Simulation summary

monoclinic TiO₂ (C2/c)
functional: DFT-r2SCAN
enthalpy of formation: -3.20 eV/atom
experiment: TiO2 (phase not stated): formation enthalpy -944.7 kJ/mol (298 K)

monoclinic Zn₄TiO₅ (P2₁/c)
functional: r2SCAN+U
total magnetic moment per atom: 0.00 μB per atom

tetragonal Ta₅Sn₄ (P4/m)
functional: DFT-r2SCAN
total magnetic moment per atom: 0.00 μB per atom

Nb4Ge3 (P-31m)
functional: DFT-r2SCAN
volume per atom: 16.6 A^3/atom

tetragonal FeNi₂Pt₂ (P4/m), (100) surface
functional: DFT-r2SCAN
work function Φ: 4.63 eV

monoclinic Rh₃V₂O₁₀ (P2₁/c)
functional: DFT-r2SCAN
bulk modulus B_0: 119 GPa

rhombohedral Ti₄Mn₃Al (R-3m)
functional: DFT-r2SCAN
enthalpy of formation: -0.15 eV/atom

Zr2VSi (P-421m)
functional: DFT-r2SCAN
volume per atom: 18.2 A^3/atom

beta-GeSe2 (P21/c)
functional: r2SCAN+rVV10
calculated smallest direct gap: 1.85 eV
experiment: band gap 2.5 eV (crystalline)

YInW2N6 (P21/c), no spin
functional: DFT-r2SCAN
mass per unit volume: 7.44 g cm⁻³
atomisation energy per atom: 5.80 eV/atom

orthorhombic YAlB₄ (Pbam)
functional: DFT-r2SCAN
volume per atom: 10.2 A^3/atom

cubic Fe₃CrO₆ (Ia-3)
functional: r2SCAN+U
E(lowest collinear) − E(noncollinear): 4.9 meV per magnetic atom
non-collinear energy gain ΔE at fixed cell and atomic positions: 6.8 meV per magnetic atom
stabilisation energy of non-coplanar magnetic order with respect to the lowest-energy planar or collinear order: 1.6 meV per magnetic atom
energy gain of the lowest magnetic state found (collinear or noncollinear) over the trial's own order: 4.9 meV per magnetic atom
angle between the nearest non-collinear spins: 144 deg
resultant moment per magnetic site with spin orientations relaxed: 0.00 μ_B

tetragonal Lu₂BeO₄ (I-42d)
functional: DFT-r2SCAN
mass per unit volume: 8.15 g cm⁻³
signed distance to the hull of all other phases (positive above): 117 meV atom⁻¹
atomisation energy per atom: 6.89 eV/atom

rhombohedral Ra₂Ag₃Au₆ (R-3c), spin polarization neglected
functional: DFT-r2SCAN
volume per atom: 23.8 A^3/atom

orthorhombic InSn₂Sb (Pmmn)
functional: HSE06 with spin-orbit coupling
E_inv (HSE06, negative for inverted bands): -0.36 eV

tetragonal Ba₂TiO₄ (I4/mmm)
functional: DD-RSH-CAM with spin-orbit coupling
calculated band gap: 4.52 eV

orthorhombic Ca₃Cu₄O₇ (Cmmm)
functional: r2SCAN+U
bulk modulus B_0: 130 GPa

monoclinic CuV₈O₂₀ (P2/m), (001) surface
functional: DFT-r2SCAN
work function Φ: 5.23 eV

tetragonal Th₂FeC₂ (I4/mmm)
functional: DFT-r2SCAN
largest atomic magnetic moment: 2.31 μ_B
μ_0M_s: 0.00 T
unsigned degree of spin polarisation at E_F: 0.00 %
magnetic energy difference ΔE = E_other − E_FM (lowest-energy other order): -22 meV per magnetic atom

orthorhombic Ba₄YZnRuMoO₁₂ (Pmmn)
functional: r2SCAN+U+rVV10
energy lowering from the most stable collinear to a spiral spin structure: 1.6 meV per magnetic atom
turn angle per unit length of the magnetic spiral: 173 ° per nm
real-space periodicity of the spiral magnetic order: 21 angstrom
canting angle from collinear alignment of the spin spiral's closest spins that rotate relative to each other: 80 deg

monoclinic AlSbO₃S (P2₁/c)
functional: r2SCAN+rVV10
mass per unit volume: 4.86 g cm⁻³
signed distance to the hull of all other phases (positive above): 157 meV atom⁻¹
atomisation energy per atom: 4.92 eV/atom

monoclinic Tl₂In₂Se₃ (P2₁/c), (010) surface
functional: r2SCAN+rVV10
γ_surf: 0.48 J m-2

orthorhombic Ti₃Mo₁₃ (Amm2), (111) surface
functional: DFT-r2SCAN
γ_surf: 2.86 J m-2

tetragonal Ti₂V₃H (I-4m2), (110) surface
functional: DFT-r2SCAN
γ_surf: 2.08 J m-2

hexagonal MgCo₃Zn₂ (P6/mmm)
functional: DFT-r2SCAN
total magnetic moment per atom: 0.80 μB per atom

Mo3S4 (R-3)
functional: r2SCAN+DMFT at 600 K with a fixed double counting
percentage of magnetic-ion-derived states at the poorer edge of the DMFT gap E_g, reported as 0 if E_g is zero or set by a wide band: 0.00 %

TiVO4(NO3) (Pcca)
functional: r2SCAN+rVV10
enthalpy of formation: -1.95 eV/atom

triclinic ZnAlPO (P1)
functional: r2SCAN+rVV10
volume per atom: 15.3 A^3/atom

FeAl2Rh3O9 (P63/mmc)
functional: r2SCAN+U
calculated smallest direct gap: 0.86 eV

HfSnWSe6 (P21/m)
functional: r2SCAN+rVV10
enthalpy of formation: -0.76 eV/atom

Y4ScRh6Ge6 (Im-3m)
functional: DFT-r2SCAN
bulk modulus B_0: 131 GPa

trigonal MgAs₂O₆ (P-31m)
functional: derived from diffusion Monte Carlo on cohesion (with LDA's fixed nodes) and from the RPA on formation and cohesion (on r2SCAN's orbitals)
RPA underestimation of the cohesive energy: 0.20 eV/atom